Computed values

Crystal  Symmetry  Case  Method  Remark  Result  measured
Fe2RuBiO6  #146  -  AM05  -  density of states within about 0.2 eV of the Fermi level 0.531 states/eV per atom; spin polarisation near the Fermi level -82.39 %; largest spin moment on one atom 3.592 μB  -
PbZnSSe  P3m1  -  DFT-PBEsol  -  volume 27.5 Å³ per atom  -
FeI3O9  #173  ε_[0001] = +1.6%, uniaxial  DFT-PBE  not the ground state; doubtful  net magnetic moment 0.38 μB per atom  -
Bi2SnTe4  #119  -  DFT (r2SCAN)  -  density 7.011 g/cm³; mean distance to the nearest neighbour 3.136 Å; lattice constant a 6.295 Å; lattice constant c 12.52 Å; mean distance from the Bi site to its 6 nearest neighbours 3.144 Å  Bi2SnTe4 (trigonal, R-3m): density = 7.49 g/cm³ (calculated from lattice parameters)